Formula	Space group	Theory	Formation energy [eV/atom]
Cd2Zn5S7	R3m	r²SCAN	-0.90